Simulation summary

SiCl₂I₂ on Ni-terminated δ-Ni₂Si(100), indexed with b < a < c by r2SCAN+rVV10//rev-vdW-DF2 (remark: the same calculation in rev-vdW-DF2 missed its lab check; some starts fell apart, so it may be short-lived) → adsorption energy (negative if bound) -1.88 eV, formation energy (against HCl(g), SiH4(g), HI(g) and H2(g)) -4.86 eV
thiophene adsorbed on amorphous Al2O3 with 7.2 OH per nm², coverage 0.90 per nm², intact by rev-vdW-DF2//r2SCAN+rVV10 (remark: not checked against measurements; one small patch, and a learned potential made the glass; the surface is metastable, as it has a lower form; a bond of the surface opens) → adsorption energy (negative if bound) -0.64 eV
HCl/α-cristobalite SiO₂(101) with 4.9 Si–H nm⁻², coverage 0.61 per nm², intact by RPA@PBEsol//r2SCAN+rVV10 (remark: not checked against measurements) → adsorption energy (negative if bound) -0.17 eV
Zr(NMe2)4 adsorbed on Si(111), with one H on each top Si atom, coverage 0.87 per nm², intact by ωB97M-V//r2SCAN+rVV10 (remark: not checked against measurements) → adsorption energy (negative if bound) -0.73 eV
tBuOH adsorbed on bare Ge(100), with buckled dimers (p(2×2)), coverage 0.78 per nm², intact by ωB97M-V//r2SCAN+rVV10 (remark: the same calculation in r2SCAN+rVV10 missed its lab check) → adsorption energy (negative if bound) -1.15 eV
SiCl₂F₂ adsorbed on Ru/Si-terminated CsCl-type RuSi(110) by optB88-vdW//rev-vdW-DF2 (remark: the same calculation in rev-vdW-DF2 missed its lab check) → adsorption energy (negative if bound) -0.42 eV, formation energy (against HF(g), SiH4(g), HCl(g) and H2(g)) -4.71 eV
InMe3 adsorbed on amorphous Si2N2O with 1.7 NH2, 3.4 OH and 3.4 NH per nm², coverage 0.85 per nm², intact by HSE06-D3//r2SCAN+rVV10 (remark: not checked against measurements; one small patch, and a learned potential made the glass; the surface is metastable, as it has a lower form) → adsorption energy (negative if bound) -1.07 eV
adsorbed CO₂ on the Si-terminated (011) facet of PtSi (axes chosen so that b < a < c) by rev-vdW-DF2 (remark: this method missed its lab check) → adsorption energy (negative if bound) -0.49 eV, formation energy (against H2O(g), CH4(g) and H2(g)) 1.49 eV